First-principles data

HSE06 with spin–orbit coupling gives electrons in BiPtSbO6 in P-31c a Seebeck coefficient at 600 K and a carrier concentration of 1e+18 cm⁻³ of -701 μV/K, a Seebeck coefficient at 600 K and a carrier concentration of 1e+19 cm⁻³ of -503 μV/K, a Seebeck coefficient at 600 K and a carrier concentration of 1e+20 cm⁻³ of -307 μV/K and a Seebeck coefficient at 600 K and a carrier concentration of 1e+21 cm⁻³ of -122 μV/K.